DFT results

According to DFT (PBEsol), CaMgO2 (calcium magnesium oxide) [P4/nmm] has a formation energy of -2.7 eV/atom.
At the r2SCAN+SOC level, Hf2ZrTaSi2 [Fmm2] shows a formation energy of -0.7 eV/atom.
At the mBEEF level, PdPtH6 [R-3] shows a formation energy of 0.1 eV/atom.
At the hybrid DFT (HSE06) level, MgZn3Sn4As8 [P1] shows a formation energy of -0.3 eV/atom.
At the hybrid DFT (HSE06) level, AlB2-type yttrium diboride shows a formation energy of -0.6 eV/atom.
According to RPA@r2SCAN, HfTi2C3 [P3m1] has a formation energy of -0.2 eV/atom.
At the vdW-DF-cx level, InRh2NiC [P4/mmm] shows a formation energy of -0.1 eV/atom.
At the MS-PBEl level, Ti2Ni3Al [P4/mmm] shows a formation energy of -0.5 eV/atom.
At the MACE-MPA-0 (machine-learned potential) level, TiRhNiCu [Pmmm] shows a formation energy of -0.5 eV/atom.
At the SOGGA level, Ba2RhCu2 [R-3m] shows a formation energy of 0.0 eV/atom.
According to vdW-DF-cx, MoCo4Al3 [P4/mmm] (remark: doubtful: it includes the strain energy of another functional's geometry) has a formation energy of -0.4 eV/atom.
According to MACE-MPA-0 (machine-learned potential), BaLaIn4 [P6/mmm] has a formation energy of -0.5 eV/atom.
According to DFT (PBEsol), Sc2SeS [P63/mmc] has a formation energy of -1.9 eV/atom.
At the r2SCAN+SOC level, Hf3C2N [P-3m1] shows a formation energy of -1.5 eV/atom.
According to MACE-MPA-0 (machine-learned potential), In2Ga5N4As3 [Cm] has a formation energy of -0.1 eV/atom.
According to PET-OMat-S (machine-learned potential), Sr2CuZn [R3m] has a formation energy of -0.2 eV/atom.
According to RPA@r2SCAN, YPdAs [F-43m] has a formation energy of -1.2 eV/atom.
According to hybrid DFT (HSE06), CaZr2Ag2 [I4/mmm] has a formation energy of 0.2 eV/atom.
According to AM05, Ti3TaSi2 [Cmmm] (remark: doubtful: it includes the strain energy of another functional's geometry) has a formation energy of -0.6 eV/atom.
According to HSE06+D3(BJ), SnReS3Se [P3m1] has a formation energy of -0.3 eV/atom.
At the DFT-LDA level, HfVI6 [P-31m] (remark: not the ground state; doubtful: it includes the strain energy of another functional's geometry) shows a formation energy of -1.1 eV/atom.
At the r2SCAN+D3(BJ) level, Ta2MoCO2 [Pm] shows a formation energy of -1.2 eV/atom.
At the DFT (r2SCAN) level, Nb3SeS8 [C2/m] (remark: doubtful: it includes the strain energy of another functional's geometry) shows a formation energy of -0.8 eV/atom.
At the OFR2 level, MoRu3RhAl3 [Amm2] shows a formation energy of -0.6 eV/atom.